Computed values

Compound, Symmetry, System, Theory, Remark, Result
O interstitial in an amorphous In-Zn mixed oxide (In:Zn = 1:1 by moles of metal), -, "at a site where it rests at charge 0 as a peroxide ion, with O bonded to In at 2.19 Å, In at 2.23 Å, In at 2.30 Å, and O bonded to Zn at 1.99 Å, In at 2.27 Å, Fermi level at the conduction band minimum, against ½O2", HSE06 (relaxed in HSE06), "a learned potential made the glass; not checked against measurements, and a related check on crystals missed; one site in one model; includes a lasting rearrangement of the glass", formation energy (charge -2) -0.58 eV
amorphous In-Ga-Zn-O (In:Ga:Zn = 1:2:1), -, "In atom (bonded to 4 O; to 6 O without the defect; 3.22 Å from the defect) at interstitial H (charge -1; as H on metal; nearest metals Zn at 1.6 Å, Ga at 1.8 Å, Ga at 2.6 Å, Ga at 3.2 Å and In at 3.2 Å)", HSE06 on r2SCAN geometries, "such values missed their lab check, which had only other elements; a learned potential made the glass; usually not the lowest form at this charge; includes a lasting rearrangement of the glass", quadrupole coupling C_Q of ¹¹⁵In 207 MHz
"intermediate in the aqueous oxidation of the Si-Si bond of SiH2-Si on an edge of a ten-atom cage cut from silicon and capped with H, as on a (100) face (a cluster model of silicon) by ClO⁻", -, "3 further explicit waters, etchant at 1 mol/L, multistep oxidation; at this point: adduct", ωB97M-V/SMD//B3LYP-D4, -, Si-Si Wiberg bond order (bond to the leaving group) 0.92; intrinsic atomic orbital charge on the central Si 0.48 e; intrinsic atomic orbital charge on the leaving Si -0.01 e; Si-O Wiberg bond order (new bond) 0.31
amorphous Ga-Zn oxide (Ga:Zn = 2:1), -, "O atom (bonded to 3 Ga; 2.82 Å from the defect) at an O vacancy holding one H (charge +1; as H on metal; the missing O was bonded to 2 Ga and 1 Zn; nearest metals Ga at 1.6 Å, Zn at 2.4 Å, Ga at 2.4 Å, Ga at 3.1 Å and Ga at 3.1 Å)", r2SCAN meta-GGA, such values missed their lab check; a learned potential made the glass, quadrupole coupling C_Q of ¹⁷O 5.71 MHz; field-gradient asymmetry η 0.03
a shorted capacitor of wurtzite Zn0.67Mg0.33O (0001) between Hf-ended HfN(111) electrodes, -, "8 cation planes thick, ordered alloy with zigzag chains of the rarer cation, rock-salt HfN strained to fit the film, single domain, planes counted from the interface that the polarization points away from", r2SCAN+rVV10, not checked against measurements; an interface reacted, density of states at the Fermi level in cation plane 7 0.019 per eV per cation; density of states at the Fermi level in cation plane 8 0.061 per eV per cation
H2* → 2H* step on Ru(0001) precovered with methylcyclopentadienyl (MeCp) at 2.5 per nm², -, 1.59 nm² surface supercell, RPBE//rev-vdW-DF2, an adsorbed state may be short-lived, activation barrier from the adsorbed reactant 0.00 eV
amorphous indium-gallium oxide (2:1 In:Ga), -, "In atom (bonded to 6 O at 2.12 to 2.34 Å), defect-free, melt-quenched sample 8", HSE06 on r2SCAN geometries, "such values missed their lab check, which had only other elements; a learned potential made the glass", quadrupole coupling C_Q of ¹¹⁵In -229 MHz
polar orthorhombic (Pca21) ZrO2 with Y on 6.25% of the cation sites and Cl on 3.12% of the anion sites, -, "stress-free, one quasi-random Zr30Y2O62Cl2 cell, uniform polarization reversal with the polar and spacer layers swapping roles", HSE06 on r2SCAN+rVV10 geometries, "not checked against measurements; the band's highest image may be no saddle; may be too low, as this method's own top may lie elsewhere; another path to the same state is lower", switching barrier 34.0 meV per formula unit
reaction Al(C2H5)2(Cp)* → Al(C2H5)2* + (Cp)* on Al-terminated Ni2Al3(10-11), -, -, harmonic transition-state theory on rev-vdW-DF2, "this method missed its lab check on barriers; an adsorbate's ring lies on the surface, and has nearly left its metal; the barrier may be too low, as DFT didn't follow the whole path", log10 of the forward rate constant in s⁻¹ (200 °C) 8.7; log10 of the forward rate constant in s⁻¹ (300 °C) 9.1; log10 of the forward rate constant in s⁻¹ (400 °C) 9.5
pristine α-Fe2O3(01-12), -, "reaction Fe(OCH3)2* + CH3OH(g) → Fe(OCH3)3* + H* (on O) at a top Fe atom (originally bonded to 5 O), surface unit cell of 1.35 nm²", RPBE//r2SCAN+rVV10, not checked against measurements, reaction energy of the ligand's uptake 0.07 eV
4H-SiC, P63mc, "Al on Si's site next to C on Si's site, 4H polytype, charge 0, spin 1/2, on the quasi-cubic site of Si and the quasi-cubic site of Si, about C1 symmetry, nucleus: C with 1 C at 1.59 Å, 2 Si at 1.94 Å and 1 Al at 2.16 Å, with the most spin", DD-PBE0 on HSE06 geometries, -, isotropic ¹³C hyperfine coupling a 34.1 MHz; axial ¹³C hyperfine coupling b (A∥ = a + 2b) 34.7 MHz; net spin on the atom (in its Voronoi cell) 0.354 electrons
a bilayer of WSSe (Se-W-S from the bottom) on WSSe (S-W-Se from the bottom) sliding from AbA BcB to AbA CaC stacking, -, "under a vertical pressure of 1 GPa, sites lettered from the bottom, anions in capitals", rev-vdW-DF2, the same calculation in r2SCAN+rVV10 missed its lab check; sensitive to the choice of valence shells, width of a shear domain wall (Frenkel-Kontorova model) 3.65 nm
"SiH2I2(ads) on NiSi2(111) (Si-term., 5.2 CH2CHCH2/nm² preadsorbed)", -, 1.15 nm² surface supercell, rev-vdW-DF2, this method missed its lab check on clean surfaces; the surface itself rearranges; the layer has a lower arrangement that the search missed; the search may have missed a lower arrangement of the layer, adsorption energy (negative if bound) -0.53 eV; change in adsorption energy from the clean surface (positive if weaker) 0.01 eV
amorphous In-Zn oxide (In:Zn = 2:1), -, "Zn atom (bonded to 5 O at 1.96 to 2.19 Å), defect-free, quenched sample 4", r2SCAN meta-GGA, such values missed their lab check; a learned potential made the glass, quadrupole coupling C_Q of ⁶⁷Zn -18.2 MHz; field-gradient asymmetry η 0.88
aqueous-phase hydrolysis of the In-P linkage by H3O⁺ in the InCl2(H2O)-PH2 cluster representing InP, -, "hydrolysis reaction, 3 additional explicit waters, etchant concentration 1 mol/L", PBE0-D3(BJ)/SMD//B3LYP-D4, "this method missed its lab check; the metal has fewer neighbors than in many solids, so may react far more easily than its film; the metal may hold too few waters; ωB97M-V's barriers on metals are below measured ones", "Gibbs energy barrier at 25 °C (largest rise from the reactants or any minimum reached first) 57.7 kJ/mol; log10 of the Eyring rate per bond in s⁻¹ (25 °C, 1 mol/L of etchant) 2.7"
Ru diffusion along the coincidence interface of Mo(001) with TiN(001), -, "matched at 8:9 surface cells, rotated by 45°, TiN strained by -0.7% and -0.7%", RPBE, the same calculation in r2SCAN missed its lab check; an idealized interface, "activation energy including any defect formation (along [010]) 3.13 eV; activation energy including any defect formation (along [-100]) 3.13 eV; activation energy in the easiest direction minus the bulk's -0.37 eV; activation energy in the easiest direction minus the bulk's, plus the segregation energy -2.20 eV"
cubic Pt, "Fm-3m, no. 225", P bound to a monovacancy, r2SCAN+rVV10 on rescaled r2SCAN geometries, "not checked against measurements; run without spin, though r2SCAN would give the crystal moments", log10 of the vacancies per host atom needed to trap half of the P (100 °C) -19.7; log10 of the vacancies per host atom needed to trap half of the P (400 °C) -11.7; log10 of the vacancies per host atom needed to trap half of the P (800 °C) -8.0
Al2O3/Al0.25Ga0.75N(0001) stack, -, O atom (bonded to 3 Al at 1.71 to 1.83 Å; 4.4 Å from the defect's centre; 5.0 Å into the amorphous Al2O3 from the interface at the Ga face (0001) of Al0.25Ga0.75N) at an O vacancy (charge +2; 3.6 Å into the amorphous Al2O3 from the interface at the Ga face (0001) of Al0.25Ga0.75N) in a stack, r2SCAN ΔSCF on HSE06 geometries, atoms' shifts narrowly missed their lab check; one small model of the interface; the glass has partly ordered; includes a wider rearrangement of the stack, core-level O 1s binding-energy shift (relative to the same atom without the defect) 0.62 eV
low-density non-crystalline InGaZnO4 (mass density 5.24 g/cm³), -, "In atom (neighbours O at 2.06, 2.10, 2.15 and 2.16 Å; nearest metal Zn at 2.91 Å; 1.86 Å from the defect) at an O vacancy with one H 3.8 Å away (charge 0; as H on metal; the missing O was bonded to 1 In and 2 Zn; the metals nearest to the vacant site are Zn at 1.8 Å, In at 1.9 Å, Zn at 2.1 Å, Zn at 2.5 Å and Zn at 3.2 Å)", LAK on r2SCAN geometries, not checked against measurements; a learned potential made the glass; the isotropic part lacks core polarization; this form is never the stable one in HSE06, isotropic ¹¹⁵In hyperfine coupling 928 MHz; principal ¹¹⁵In hyperfine value (smallest in size) 873 MHz; principal ¹¹⁵In hyperfine value (middle in size) 880 MHz; principal ¹¹⁵In hyperfine value (largest in size) 1030 MHz
"HO2⁻ oxidation of the Si-Si bond in Si(OH)3-Si(OH)3, a cluster model of silicon, in water", -, multistep oxidation in 1 M etchant with 3 extra explicit solvent waters, ωB97M-V/C-PCM//B3LYP-D4, this method missed its lab check, "Gibbs energy barrier at 25 °C (largest rise from the reactants or any minimum reached first) 22.9 kJ/mol; log10 of the Eyring rate per bond in s⁻¹ (25 °C, 1 mol/L of etchant) 8.8"
cubic Y2O3, -, "Al_Y-Al_Y associate, S = 1/2 center of charge -1 and roughly C1 symmetry, on one Y site coordinated by 6 O at 2.28 Å on average and another by 6 O at 2.28 Å on average", DD-PBE0 on HSE06 geometries, -, net spin on all the Al atoms 0.01 electrons; net spin on all the O atoms 0.38 electrons; net spin on all the Y atoms 0.62 electrons
clean GaN(10-10), -, "ordered monolayer of the sulfonic acid C12H26O3S (R-SO3H → RSO3* + H*, R = dodecyl, H* on a surface anion)", rev-vdW-DF2, this kind of calculation missed its lab check, "packing density with the lowest energy per molecule (out of 2.43, 3.04 and 4.06) 3.04 molecules/nm²"
tetragonal Al3Nb, "I4/mmm, no. 139", "interstitial He diffusion, highest-D direction, (001) in-plane", r2SCAN+rVV10 + harmonic transition-state theory on rescaled r2SCAN geometries and vibrations, "not checked against measurements; one hop wasn't confirmed by a DFT saddle, so a barrier may be higher; most of the impurity would be trapped at vacancies, so a measured diffusivity would be lower", log10 of the diffusivity in m²/s (100 °C) -17.3; log10 of the diffusivity in m²/s (400 °C) -12.1; log10 of the diffusivity in m²/s (800 °C) -9.7; activation energy of diffusion (Arrhenius slope at 400 °C) 0.86 eV; log10 of the diffusion prefactor D0 in m²/s (400 °C) -5.7
gaseous WH2F3, -, name: trifluorodihydridotungsten, G0W0@ωB97X-D3(BJ)//ωB97X-D3(BJ), not checked against measurements, "binding energy of occupied level 7 (counted from the highest, with levels of like energy grouped) 15.6 eV; binding energy of occupied level 8 (counted from the highest, with levels of like energy grouped) 16.1 eV; binding energy of occupied level 9 (counted from the highest, with levels of like energy grouped) 17.2 eV; binding energy of occupied level 10 (counted from the highest, with levels of like energy grouped) 18.0 eV; binding energy of occupied level 11 (counted from the highest, with levels of like energy grouped) 36.0 eV; binding energy of occupied level 12 (counted from the highest, with levels of like energy grouped) 36.6 eV"
GaF3(01-12) at its fivefold site, -, "ligand transfer F* + GeCl4 → Cl* + GeFCl3, which hands Cl to a top Ga atom (originally bonded to 5 F), 2.01 nm² cell", r2SCAN+rVV10, -, zero-point correction to the activation barrier (from the adsorbed state) 0.00 eV; zero-point correction to the transition-state energy (relative to the separated reactants) 0.02 eV; zero-point correction to the adsorption energy before reaction 0.02 eV
"(Be, Ge) co-doped layered hexagonal GaN with 8.33% Be and 8.33% Ge on the cation sites, layers held flat", -, "no applied stress, one SQS realization with cell contents Ga40Be4Ge4N48", DFT-LDA, not checked against measurements, energy relative to the wurtzite phase 448.2 meV per formula unit
polar o-HfO2 with 6.25% of the cations replaced by Ba and 3.12% of the O sites left vacant as compensation, -, "εxx = εyy = +2% referred to the polar phase's (001) plane, this phase's own lowest-energy orientation, one SQS realization, Hf30Ba2O62", DFT (PBEsol), not checked against measurements, energy relative to the polar Pca21 film -18.2 meV per formula unit
amorphous In-Ga-Zn oxide (In:Ga:Zn = 2:1:3), -, "O atom (bonded to 2 In and 2 Zn; 3.80 Å from the defect) at an O vacancy holding one H (charge -1; as H on metal; the missing O was bonded to 3 In and 1 Zn; nearest metals In at 2.0 Å, Zn at 2.4 Å, In at 2.4 Å, In at 2.5 Å and Zn at 2.9 Å)", r2SCAN meta-GGA, "such values missed their lab check; a learned potential made the glass; metals trap two of the electrons, and in HSE06 such forms are almost never as stable as charge +1; includes a lasting rearrangement of the glass", quadrupole coupling C_Q of ¹⁷O 3.79 MHz; field-gradient asymmetry η 0.38
cubic Al3InP4, "P-43m, no. 215", "Sb_P center, ordered phase of the alloy", r2SCAN meta-GGA, -, "unpaired electrons (charge +1) 1; unpaired electrons (charge 0) 0.0; local moment on the Sb atom (charge +1, in its PAW sphere) 0.18 μB"
"Si3H8* → SiH3SiHSiH3* + H* elementary reaction on Si-terminated IrSi ((011) facet, axes b < a < c) with an Cl precoverage of 8.9 per nm²", -, 1.57 nm² surface supercell, optB88-vdW//rev-vdW-DF2, the same calculation in rev-vdW-DF2 missed its lab check on clean surfaces' barriers; any barrier to entering the layer is left out, energy of the transition state relative to the gas-phase reactant 0.22 eV
hafnon (HfSiO4), -, "La_Hf-v_O associate, charge -2, spin 1/2, about Cs symmetry, nucleus: Si with 3 O at 1.70 to 1.72 Å, 2.99 Å from the atom with the most spin", PBEsol on HSE06 geometries, -, net spin on the atom (in its Voronoi cell) 0.136 electrons
the aqueous cleavage of the Si-H bond of SiH2(CH3)-H (a cluster model of hydrogen-rich SiC or SiCO) by HF2⁻, -, "3 further explicit waters, etchant at 1 mol/L, associative path", ωB97M-V/C-PCM//B3LYP-D4, this method missed its lab check; the change with temperature is unreliable, "log10 of the Eyring rate per bond in s⁻¹ (80 °C, 1 mol/L of etchant) -0.1"